Simulation summary

HfTa2MoC4 [I-4m2, no. 119], Sn substituting for Ta (site 1 of 2), 25% Sn by WC → density of states within about 0.4 eV of the Fermi level 0.327 states/eV per atom
Mg3Y3Ir2Zn [P31m, no. 157], Zr substituting for Y, 1 in 9 by LDA → density of states within about 0.4 eV of the Fermi level 0.664 states/eV per atom
NbMn4In [F-43m, no. 216] by HISS → density of states within about 0.4 eV of the Fermi level 0.100 states/eV per atom, spin polarisation near the Fermi level 49.26 %, largest spin moment on one atom 4.162 μB
BaLaBi [I4/mmm, no. 139], neutral La antisite on the Ba site, 30-atom cell by PBEsol → density of states within about 0.4 eV of the Fermi level 1.178 states/eV per atom
BaLaFeO4 [I4mm, no. 107], neutral La vacancy, 35-atom cell by r2SCAN → density of states within about 0.4 eV of the Fermi level 0.100 states/eV per atom, spin polarisation near the Fermi level 81.90 %, net spin moment of the cell 22 μB, largest spin moment on one atom 3.642 μB
La2PtNi3As4 [C222, no. 21] by r2SCAN → density of states within about 0.4 eV of the Fermi level 0.479 states/eV per atom
CrCo5As [P4/mmm], neutral Co-on-Cr antisite, 28-atom cell by PBEsol (remark: doubtful) → density of states within about 0.4 eV of the Fermi level 1.120 states/eV per atom, spin polarisation near the Fermi level -29.64 %, net spin moment of the cell 11.54 μB, largest spin moment on one atom 1.844 μB
YCuSi [P-6m2, no. 187] by r2SCAN → density of states within about 0.4 eV of the Fermi level 0.535 states/eV per atom
Pd7Cu2 [P-31m, no. 162] by r2SCAN → density of states within about 0.4 eV of the Fermi level 1.268 states/eV per atom
K3TiNb2O9 [P-3m1, no. 164] by r2SCAN-L → density of states within about 0.4 eV of the Fermi level 0.390 states/eV per atom
Ta9VGe6 [Amm2] by r2SCAN → density of states within about 0.4 eV of the Fermi level 0.505 states/eV per atom
IrRh [P4/mmm], neutral B interstitial, 32-atom cell by PBEsol → density of states within about 0.4 eV of the Fermi level 1.121 states/eV per atom
Pd3Tl2SeS [R3m] by rMS-RPBEl → density of states within about 0.4 eV of the Fermi level 0.526 states/eV per atom
Hf5Fe2Au [I4/mcm], neutral Hf vacancy (14-fold site), 32-atom cell by rev-vdW-DF2 → density of states within about 0.4 eV of the Fermi level 0.884 states/eV per atom
Cr3Si-type Nb3Si, Pt substituting for Nb, 1 in 24 by HSE06 → density of states within about 0.4 eV of the Fermi level 0.674 states/eV per atom
BaPdGeSi2 [I4mm, no. 107], Pb substituting for Ge, 1 in 5 by r2SCAN → density of states within about 0.4 eV of the Fermi level 0.326 states/eV per atom
HfZrCN [P3m1], Mo substituting for Hf (next to 6 C), 1 in 8 by PBEsol → density of states within about 0.4 eV of the Fermi level 0.283 states/eV per atom
ZrTi3Zn8 [P3m1, no. 156] by PBEsol → density of states within about 0.4 eV of the Fermi level 0.716 states/eV per atom, spin polarisation near the Fermi level -12.30 %, largest spin moment on one atom 1.095 μB
AuSnSb [P213, no. 198], Se substituting for Sb, 1 in 8 by PBEsol → density of states within about 0.4 eV of the Fermi level 0.372 states/eV per atom
Pd5CuSe8 [I-4m2] by PBEsol → density of states within about 0.4 eV of the Fermi level 0.494 states/eV per atom
Sc3PdGa5 [P31m, no. 157] by LDA → density of states within about 0.4 eV of the Fermi level 0.306 states/eV per atom
MgZn2-type Na2Ba, neutral Na vacancy (site 1 of 2), 36-atom cell by r2SCAN+SOC → density of states within about 0.4 eV of the Fermi level 0.826 states/eV per atom
WReS2Te2 [Cm, no. 8] by vdW-DF-cx → density of states within about 0.4 eV of the Fermi level 0.198 states/eV per atom
Pd5Au [C2/m, no. 12], neutral Pd vacancy (site 3 of 3), 36-atom cell by SG4 → density of states within about 0.4 eV of the Fermi level 1.584 states/eV per atom